Calculated properties

crystal & space group & system & theory & remark & base-10 logarithm of the solid solubility of phosphorus at 100 °C in atoms per matrix atom & base-10 logarithm of the solid solubility of phosphorus at 400 °C in atoms per matrix atom & base-10 logarithm of the solid solubility of phosphorus at 800 °C in atoms per matrix atom \\
\hline
cubic Pt (platinum) & Fm-3m & P trapped at a vacancy, vacancies in equilibrium, under 1 bar each of PH3 and H2, if no compound forms & DFT (r2SCAN) & not checked against measurements; run without spin, though r2SCAN would give the crystal moments; beyond the dilute limit, so only a formal value & 2.8 & 2.5 & 2.5 \\
hexagonal VSi$_2$ (vanadium disilicide) & P6$_2$22 & P$_\text{i}$, under 1 bar of P2, if no compound forms & DFT (r2SCAN) & not checked against measurements & -47.5 & -28.8 & -20.1 \\